Calculated properties

gallium aluminum sulfide GaAlS3 [Pnma], (010) facet, 3.6 Å film by HISS -> calculated minimum vertical band gap 4.278 eV
MgAgBi intermetallic [F-43m], (110) facet, 7.0 Å film by HSE06 -> work function 4.13 eV